Calculated properties

Formula & Case & Functional & Remark & Initial-state ΔBE(Zn 1s), avg. of the 4 atoms bonded to 3 O vs. avg. of all Zn [eV] & Initial-state ΔBE(Zn 1s), avg. of the 36 atoms bonded to 4 O vs. avg. of all Zn [eV] & Initial-state ΔBE(Zn 1s), avg. of the 8 atoms bonded to 5 O vs. avg. of all Zn [eV] \\
\hline
amorphous ternary oxide containing gallium and zinc in a mole ratio of 1 to 2 & 48 Zn atoms, melt-quench model no. 4, without defects & r2SCAN meta-GGA & not checked against measurements; a learned potential made the glass & 0.72 & -0.03 & -0.23 \\